a-SiO2 with a surface OH coverage of 4.1 per nm², tetrakis(dimethylamido)zirconium adsorbed on a full inhibitor layer of (dimethylamino)trimethylsilane (bound by SiMe3(NMe2) + H* → SiC3H9* + C2H7N; 2.8 per nm²), surface cell area 1.45 nm² by transition-state theory on optB88-vdW//r2SCAN+rVV10 (remark: not checked against measurements; one patch of a glass that a learned potential made; the slab has a lower form; with estimated vibrations) => Arrhenius Ea for molecular desorption at 250 °C 0.89 eV, log10(k_des/s⁻¹) for molecular desorption at 150 °C 8.3, log10(k_des/s⁻¹) for molecular desorption at 250 °C 10.4, log10(k_des/s⁻¹) for molecular desorption at 350 °C 11.7
a-Si3N4 with 4.3 NH2/nm² and 4.3 NH/nm², tricarbonyl(trimethylenemethane)ruthenium adsorbed on a full inhibitor layer of pivalic acid (bound by tBuCOOH + NH2* → C5H9O2* + NH3; 3.4 per nm²), less one molecule per cell,, surface cell area 1.16 nm² by transition-state theory on r2SCAN+rVV10 (remark: not checked against measurements; one patch of a glass that a learned potential made; the slab has a lower form; with estimated vibrations) => Arrhenius Ea for molecular desorption at 250 °C 0.61 eV, log10 of the frequency factor for molecular desorption in s⁻¹ at 250 °C 17.6, log10(k_des/s⁻¹) for molecular desorption at 150 °C 10.3, log10(k_des/s⁻¹) for molecular desorption at 250 °C 11.7, log10(k_des/s⁻¹) for molecular desorption at 350 °C 12.6
bare (0001) face of ruthenium, (benzene)(1,3-cyclohexadiene)ruthenium adsorbed on a full inhibitor layer of (dimethylamino)trimethylsilane (bound by SiMe3(NMe2) → SiC5H14N* + ½ H2; 1.9 per nm²), less one molecule per cell,, surface cell area 1.57 nm² by transition-state theory on optB88-vdW//r2SCAN+rVV10 (remark: not checked against measurements; with estimated vibrations) => Arrhenius Ea for molecular desorption at 250 °C 1.90 eV, log10(k_des/s⁻¹) for molecular desorption at 150 °C -4.5, log10(k_des/s⁻¹) for molecular desorption at 250 °C -0.2, log10(k_des/s⁻¹) for molecular desorption at 350 °C 2.7
amorphous HfO2 with 6.7 OH per nm², tricarbonyl(trimethylenemethane)ruthenium adsorbed on a full inhibitor layer of butylphosphonic acid (bound by BuPO3H2 + OH* → PC4H10O3* + H2O; 3.3 per nm²), less one molecule per cell,, 1.19 nm² cell by transition-state theory on r2SCAN+rVV10 (remark: not checked against measurements; one patch of a glass that a learned potential made; with estimated vibrations) => Arrhenius Ea for molecular desorption at 250 °C 0.77 eV, log10 of the frequency factor for molecular desorption in s⁻¹ at 250 °C 17.6, log10(k_des/s⁻¹) for molecular desorption at 150 °C 8.4, log10(k_des/s⁻¹) for molecular desorption at 250 °C 10.1, log10(k_des/s⁻¹) for molecular desorption at 350 °C 11.3
bare (110) face of tungsten, HfCl4 adsorbed on a full inhibitor layer of dichlorodimethylsilane (bound by SiMe2Cl2 → SiC2H6* + 2 Cl*; 2.0 per nm²), surface cell area 1.48 nm² by transition-state theory on rev-vdW-DF2//r2SCAN+rVV10 (remark: not checked against measurements; the inhibitors move aside, over an unknown barrier; with estimated vibrations) => Arrhenius Ea for molecular desorption at 250 °C 0.88 eV, log10(k_des/s⁻¹) for molecular desorption at 150 °C 7.8, log10(k_des/s⁻¹) for molecular desorption at 250 °C 9.9, log10(k_des/s⁻¹) for molecular desorption at 350 °C 11.2
bare (111) face of copper, trimethylaluminium adsorbed on a full inhibitor layer of acetic acid (bound by AcOH → C2H3O2* + ½ H2; 6.7 per nm²), less one molecule per cell,, surface cell area 1.48 nm² by transition-state theory on optB88-vdW//r2SCAN+rVV10 (remark: not checked against measurements; the inhibitors move aside, over an unknown barrier; with estimated vibrations) => Arrhenius Ea for molecular desorption at 250 °C 1.00 eV, log10(k_des/s⁻¹) for molecular desorption at 150 °C 5.5, log10(k_des/s⁻¹) for molecular desorption at 250 °C 7.8, log10(k_des/s⁻¹) for molecular desorption at 350 °C 9.3
a-TiO2 with a surface OH coverage of 4.1 per nm², tricarbonyl(cycloheptatriene)molybdenum adsorbed, surface cell area 1.46 nm² by transition-state theory on HSE06-D3(BJ)//r2SCAN+rVV10 (remark: not checked against measurements; one patch of a glass that a learned potential made) => Arrhenius Ea for molecular desorption at 250 °C 1.14 eV, log10(k_des/s⁻¹) for molecular desorption at 150 °C 4.8, log10(k_des/s⁻¹) for molecular desorption at 250 °C 7.4, log10(k_des/s⁻¹) for molecular desorption at 350 °C 9.2, log10(k_des/s⁻¹) for molecular desorption at 450 °C 10.4
Cu2O(100) with 5.6 bridging OH/nm² (model of native copper oxide), H2O adsorbed on a full inhibitor layer of acetylacetone (enol) (bound by Hacac + OH* → C5H7O2* + H2O; 2.8 per nm²), surface cell area 1.43 nm² by transition-state theory on optB88-vdW//r2SCAN+rVV10 (remark: r2SCAN+rVV10 missed its lab check on layers' densities and losses) => Arrhenius Ea for molecular desorption at 250 °C 0.39 eV, log10(k_des/s⁻¹) for molecular desorption at 150 °C 11.7, log10(k_des/s⁻¹) for molecular desorption at 250 °C 12.6
amorphous Al2O3 with 7.2 OH per nm², imidazole adsorbed, 1.11 nm² cell by transition-state theory on r2SCAN+rVV10 (remark: not checked against measurements; one patch of a glass that a learned potential made; the slab has a lower form) => Arrhenius Ea for molecular desorption at 250 °C 1.42 eV, log10 of the frequency factor for molecular desorption in s⁻¹ at 250 °C 17.3, log10(k_des/s⁻¹) for molecular desorption at 150 °C 0.3, log10(k_des/s⁻¹) for molecular desorption at 250 °C 3.6, log10(k_des/s⁻¹) for molecular desorption at 350 °C 5.8, log10(k_des/s⁻¹) for molecular desorption at 450 °C 7.3